Computed values

Compound	Case	Method	Remark	Result
cyclo[CH2CH2CH2CH2CH2CH2CH2CH]* on Ir(211)	-	r²SCAN+rVV10//rev-vdW-DF2	the same calculation in rev-vdW-DF2 missed its lab check	formation energy w.r.t. CH4(g) + H2(g) 4.97 eV
CC(O)CC(CF3)O adsorbate on the aluminum-terminated (001) face of θ-CuAl2	-	rev-vdW-DF2	this method missed its lab check; the surface itself rearranges	formation energy (gas-phase reference states: CH4, H2O, HF, H2) 7.30 eV
CH3CH2CH2/IrAl(110) with mixed Al/Ir termination	-	rev-vdW-DF2	this method missed its lab check	formation energy w.r.t. CH4(g) + H2(g) 1.54 eV
CH3CH2CHC/CoSi2(110) with mixed Co/Si termination	-	r²SCAN+rVV10//rev-vdW-DF2	the same calculation in rev-vdW-DF2 missed its lab check	formation energy w.r.t. CH4(g) + H2(g) 3.85 eV
one added water molecule (whole or as two hydroxyls) in amorphous In-Ga oxide (In:Ga = 2:1)	at a site beside a void where it rests at charge 0 as two hydroxyls, with O bonded to In at 2.16 Å, In at 2.20 Å, In at 2.46 Å, and O bonded to Ga at 2.07 Å, Ga at 2.09 Å, In at 2.38 Å, Fermi level at the conduction band minimum, against water vapour	r2SCAN	a learned potential made the glass; not checked against measurements, and a related check on crystals missed; without dispersion; one site in one model	defect formation energy, q = 0 -1.59 eV
interstitial H atom in the vicinity of the a-Al2O3/a-InGaZn4O7 interface	2.2 Å into the amorphous InGaZn4O7 from interface 1, bonded to 1 O at charge +1, bonded to 2 Ga at charge -1, Fermi level at the VBM of amorphous InGaZn4O7, against H2 molecules	HSE06	one site in one model; not checked against measurements	formation energy (q = +1) -2.88 eV; formation energy (q = 0) 2.67 eV; formation energy (q = -1) 4.26 eV
SiH3SiH2(ads) on TiSi2(111) (C54 phase, Si termination) with a precoverage of 8.8 Si/nm²	1.36 nm² cell	rev-vdW-DF2	this method missed its lab check on clean surfaces	formation energy w.r.t. SiH4(g) + H2(g) -0.67 eV; weakening of adsorption relative to the clean surface (positive if weaker) -0.14 eV
interstitial O2 in a-InGaZnO4 (cooling rate 270 K/ps)	at a site beside a void where it rests at charge 0 as a triplet O2 molecule, with O bonded to no metal, and O bonded to no metal, Fermi level at the conduction band minimum, against O2 gas	DD-PBE0	a learned potential made the glass; not checked against measurements, and a related check on crystals missed; without dispersion; one site in one model; includes a lasting rearrangement of the glass	defect formation energy, q = -1 -0.67 eV; defect formation energy, q = -2 -1.98 eV
oxygen monovacancy in the near-interface region of nitrogen-incorporated SiO2 on the 4H-SiC polar faces	2.0 Å into the amorphous SiO2 from interface 1, the Si face, (0001), of 4H-SiC against nitrided SiO2, at a site bonded to 2 Si, Fermi level at the VBM of 4H-SiC, against O2 molecules	r2SCAN	one site in one model; not checked against measurements	formation energy (q = 0) 5.87 eV
PH* on Pt(111)	-	r²SCAN+rVV10//rev-vdW-DF2	the same calculation in rev-vdW-DF2 missed its lab check	formation energy w.r.t. PH3(g) + H2(g) -2.73 eV
cyclo[CH(SiI)CHCHCHCH] on Si-terminated IrSi(011) (axes b < a < c)	-	r²SCAN+rVV10//rev-vdW-DF2	the same calculation in rev-vdW-DF2 missed its lab check	formation energy (gas-phase reference states: HI, SiH4, CH4, H2) 2.74 eV
H adatom on Ru-precovered, Al-terminated RuAl(100) (22.3 Ru/nm²)	1.07 nm² cell	optB88-vdW//rev-vdW-DF2	the same calculation in rev-vdW-DF2 missed its lab check on clean surfaces; the surface itself rearranges; the layer rearranges into a lower form than its reference; the layer is metastable	formation energy w.r.t. H2 gas -1.08 eV; weakening of adsorption relative to the clean surface (positive if weaker) -0.83 eV
Rh(CH3)(CO)2/RhAl(110) with mixed Al/Rh termination	-	rev-vdW-DF2	this method missed its lab check	formation energy relative to Rh(s), CH4(g), H2O(g) and H2(g) 3.15 eV
CH3C(CH3)N adsorbed on the N-terminated (10-11) surface of ε-TaN	-	r²SCAN+rVV10//rev-vdW-DF2	the same calculation in rev-vdW-DF2 missed its lab check	ΔE_form with CH4, NH3 and H2 gases as the energy reference 0.95 eV
CHCO on O/Ru(0001) at an O precoverage of 11.8 atoms/nm²	1.02 nm² cell	RPBE//rev-vdW-DF2	the same calculation in rev-vdW-DF2 missed its lab check on clean surfaces; an adsorbed state may be short-lived	ΔE_form with CH4, H2O and H2 gases as the energy reference 4.37 eV; weakening of adsorption relative to the clean surface (positive if weaker) 1.33 eV
TiF on Al-terminated γ-TiAl(110)	-	optB88-vdW//rev-vdW-DF2	the same calculation in rev-vdW-DF2 missed its lab check	formation energy (reference species: Ti(s), HF(g), H2(g)) -1.74 eV
V_O defect in amorphous In-Ga oxide, In/Ga = 1/5	mean over 3 sites with 4 Ga around the O site, Fermi level at the conduction band minimum, against ½O2	HSE06	a learned potential made the glass; not checked against measurements	defect formation energy, q = +2 3.66 eV; defect formation energy, q = 0 4.06 eV
B2 surface species on an Al3Ta(110) slab with aluminum termination	-	RPBE//rev-vdW-DF2	the same calculation in rev-vdW-DF2 missed its lab check	formation energy w.r.t. BH3(g) + H2(g) -0.18 eV
incoming H atom adsorbed on Rh(111) with 11.9 O per nm² already on the surface	1.01 nm² cell	optB88-vdW//rev-vdW-DF2	the same calculation in rev-vdW-DF2 missed its lab check on clean surfaces	formation energy w.r.t. H2 gas -0.07 eV; weakening of adsorption relative to the clean surface (positive if weaker) 0.39 eV
interstitial H in amorphous In-Ga oxide (In:Ga = 3:1)	mean over 21 sites with 2 In around the site, Fermi level at the conduction band minimum, against ½H2	HSE06	a learned potential made the glass; not checked against measurements; some of its traps are shallow in r2SCAN, and may ionise in a larger cell	formation energy E_form at net charge -1, using only hydride-type structures at net charge -1 1.51 eV
Si(CH3)2(N(C(CH3)(NCH3))(CH3))–Ni(111) adsorption system	-	r²SCAN+rVV10//rev-vdW-DF2	the same calculation in rev-vdW-DF2 missed its lab check	formation energy (gas-phase reference states: CH4, NH3, SiH4, H2) 2.75 eV
CH2C* on Co(0001)	-	r²SCAN+rVV10//rev-vdW-DF2	the same calculation in rev-vdW-DF2 missed its lab check	formation energy w.r.t. CH4(g) + H2(g) 2.52 eV
Ru(Me-amd)2 adsorbed on Ru/Si-terminated CsCl-type RuSi(110)	Me-amd: N,N'-dimethylacetamidinate	optB88-vdW//rev-vdW-DF2	the same calculation in rev-vdW-DF2 missed its lab check	formation energy relative to Ru(s), CH4(g), NH3(g) and H2(g) 6.86 eV
Cl_O in amorphous Ga-Zn oxide (Ga:Zn = 1:1)	at an O site originally bonded to Ga at 1.84 Å, Ga at 1.89 Å, Zn at 1.91 Å, Fermi level at the conduction band minimum, against ½Cl2 and ½O2	HSE06	a learned potential made the glass; not checked against measurements; one site in one model	defect formation energy, q = +1 2.55 eV
one excess H2O in molecular or dissociated (2 OH) form in a-InGaZnO (In/Ga/Zn = 1/1/4)	at a site beside a void where it rests at charge 0 as two hydroxyls, with O bonded to Zn at 2.06 Å, Zn at 2.07 Å, Zn at 2.14 Å, and O bonded to Ga at 2.02 Å, Zn at 2.03 Å, Zn at 2.24 Å, Fermi level at the conduction band minimum, against water vapour	HSE06 (relaxed in HSE06)	a learned potential made the glass; not checked against measurements, and a related check on crystals missed; without dispersion; one site in one model	defect formation energy, q = 0 -0.93 eV
HfCp adsorbed on Si-terminated HfSi(210) (axes b < c < a)	-	optB88-vdW//rev-vdW-DF2	the same calculation in rev-vdW-DF2 missed its lab check	formation energy (reference species: Hf(s), CH4(g), H2(g)) 4.39 eV
vacant O site near the junction of HfSiO4 with the (001) surface of Si	0.4 Å into the amorphous HfSiO4 from interface 1, the upper (001) face of Si against HfSiO4, at a site bonded to 1 Hf + 1 Si, Fermi level at the VBM of Si, against O2 molecules	r2SCAN	one site in one model; not checked against measurements	formation energy (q = 0) 4.98 eV
Mo(NH3)(OH) adsorbed on Mo/N-terminated β-Mo2N(001)	-	r²SCAN+rVV10//rev-vdW-DF2	the same calculation in rev-vdW-DF2 missed its lab check	formation energy relative to Mo(s), NH3(g), H2O(g) and H2(g) -0.93 eV
Mo(C2H5)* on Mo(110)	-	rev-vdW-DF2	this method missed its lab check	formation energy (reference species: Mo(s), CH4(g), H2(g)) 1.88 eV
self-trapped holes (a peroxide at charge +2) in amorphous In-Ga-Zn oxide (In:Ga:Zn = 1:3:2)	on atoms within a few Å of an O site at the top of the valence band, originally bonded to Zn at 1.93 Å, Zn at 2.07 Å, In at 2.09 Å, Zn at 2.14 Å, Fermi level at the conduction band minimum, against the perfect film	HSE06	a learned potential made the glass; not checked against measurements, and a related check on crystals missed; one site in one model	defect formation energy, q = +2 4.40 eV
TiCpN adsorbed on N/Ti-terminated TiN(100)	-	rev-vdW-DF2	this method missed its lab check	formation energy relative to Ti(s), CH4(g), NH3(g) and H2(g) 4.37 eV
interstitial O2 in an amorphous In–Ga–Zn oxide with atomic ratio In:Ga:Zn = 2:1:3	mean over sites beside voids, Fermi level at the conduction band minimum, against O2 gas	DD-PBE0	a learned potential made the glass; not checked against measurements, and a related check on crystals missed; without dispersion	defect formation energy, q = 0 1.66 eV; defect formation energy, q = -1 0.57 eV; defect formation energy, q = -2 -0.41 eV